Simulation summary

Formula, Space group, Case, Method, Remark, Isotropic ²⁵Mg hyperfine coupling a [MHz], Axial ²⁵Mg hyperfine coupling b (A∥ = a + 2b) [MHz]
MgO, Fm-3m, "F on O's site next to F on O's site, charge +1, spin 1/2, about D2h symmetry, nucleus: Mg with 4 O at 2.02 to 2.09 Å, with the most spin, mean of 2 alike", r2SCAN on HSE06 geometries, this charge is never the stable one; the isotropic part lacks core polarization, -72.0, -2.34